DFT results

r²SCAN+rVV10 with HSE06 band edges run on MoSSe monolayer (S side down) contacted by Co(10-10) (remark: this method failed a lab check: a barrier's change between two contacts, against spectra) finished: Schottky barrier height for electrons = 0.564 eV, Schottky barrier height for holes = 1.38 eV
r²SCAN+rVV10 with HSE06 band edges run on P63/mmc MoTe2(0001) on P42/nmc ZrO2(101) finished: valence-band offset (film minus the substrate) = 2.55 eV, conduction-band offset (film minus the substrate) = -1.93 eV